First-principles data

With mBEEF, we obtain for Li substituting for Ag in AgAl7 in Fm-3m (1 in 4) a density of electronic states g(E) within roughly 0.4 eV on either side of the Fermi level of 0.341 states/eV per atom.
With r²SCAN+SOC, we obtain for the point defect $\mathrm{Si_{Al}}$ (next to 12 Al) in cubic NiAl$_{7}$ in Fm-3m, No. 225 (substitution level 1/28) a density of electronic states g(E) within roughly 0.4 eV on either side of the Fermi level of 0.400 states/eV per atom.
With PBEsol, we obtain for Co substituting for Ni in Ni4AgIn in F-43m (1 in 16) a density of electronic states g(E) within roughly 0.4 eV on either side of the Fermi level of 1.049 states/eV per atom, an electron spin polarization in an energy window around E$_{F}$ of -9.00 %, a total spin moment per cell of 2.223 μB and a max. atomic spin moment m$_{s}$ of 1.333 μB.
With HSEsol, we obtain for the point defect $\mathrm{Zn_{Ga}}$ in orthorhombic Ta$_{5}$GaSi$_{2}$ in Fmmm, No. 69 (substitution level 1/4) a density of electronic states g(E) within roughly 0.4 eV on either side of the Fermi level of 0.202 states/eV per atom.
With HSE06, we obtain for the neutral point defect $\mathrm{Va_{S}}$ in rhombohedral TlYbS$_{2}$ in R-3m, No. 166 (28-atom supercell) a density of electronic states g(E) within roughly 0.4 eV on either side of the Fermi level of 0.222 states/eV per atom.
With r²SCAN+SOC, we obtain for cubic Lu$_{3}$TlC in Pm-3m, No. 221 a density of electronic states g(E) within roughly 0.4 eV on either side of the Fermi level of 0.157 states/eV per atom.
Calculations on tetragonal Sr$_{2}$Rh$_{3}$AgSb$_{4}$ in P-4m2, No. 115 with LDA+SOC yield a density of electronic states g(E) within roughly 0.4 eV on either side of the Fermi level of 0.585 states/eV per atom.
Calculations on Ca5Ir3O12 in P-62m with TM yield a density of electronic states g(E) within roughly 0.4 eV on either side of the Fermi level of 0.534 states/eV per atom.
Calculations on the point defect $\mathrm{Fe_{Mo}}$ (next to 6 Mo, 4 Nb and 4 Ti) in monoclinic Ti$_{2}$NbMo$_{3}$ in C2, No. 5 (substitution level 1/12) with PBEsol yield a density of electronic states g(E) within roughly 0.4 eV on either side of the Fermi level of 0.941 states/eV per atom.
With PBEsol, we obtain for Au5Cu3Ni in Fmm2 a density of electronic states g(E) within roughly 0.4 eV on either side of the Fermi level of 0.452 states/eV per atom and an excess enthalpy over a mechanical mixture of I4/mmm Au$_{5}$Cu$_{4}$ and I4/mmm Au$_{5}$Ni$_{4}$ of -4.965 meV per atom.
Calculations on the neutral point defect $\mathrm{Va_{Sn}}$ in hexagonal Ni$_{3}$InSn$_{2}$ in P6/mmm, No. 191 (36-atom supercell) with PBEsol yield a density of electronic states g(E) within roughly 0.4 eV on either side of the Fermi level of 0.471 states/eV per atom.
Calculations on a neutral Bi-on-As antisite in HgBiAs in P3m1 (27-atom cell) with HSE06 yield a density of electronic states g(E) within roughly 0.4 eV on either side of the Fermi level of 0.208 states/eV per atom.
With r²SCAN, we obtain for Co substituting for Cu in NiCu2Al3 in P4/mmm (1 in 8) a density of electronic states g(E) within roughly 0.4 eV on either side of the Fermi level of 0.259 states/eV per atom.
Calculations on the neutral point defect $\mathrm{H_{i}}$ in rhombohedral Y$_{6}$RuO$_{12}$ in R-3, No. 148 (38-atom supercell) with r²SCAN yield a density of electronic states g(E) within roughly 0.4 eV on either side of the Fermi level of 0.238 states/eV per atom, an electron spin polarization in an energy window around E$_{F}$ of 73.39 %, a total spin moment per cell of 5 μB and a max. atomic spin moment m$_{s}$ of 1.569 μB.
Calculations on Sm$_{2}$Ru$_{2}$O$_{7}$ pyrochlore with r²SCAN (remark: doubtful) yield a density of electronic states g(E) within roughly 0.4 eV on either side of the Fermi level of 0.623 states/eV per atom, an electron spin polarization in an energy window around E$_{F}$ of 97.09 % and a max. atomic spin moment m$_{s}$ of 4.908 μB.
With MGGAC, we obtain for the neutral point defect $\mathrm{Zn_{Ca}}$ (9-fold site) in trigonal Ca$_{3}$Ni$_{2}$Zn$_{2}$Sb$_{4}$ in P-3m1, No. 164 (33-atom supercell) a density of electronic states g(E) within roughly 0.4 eV on either side of the Fermi level of 0.499 states/eV per atom.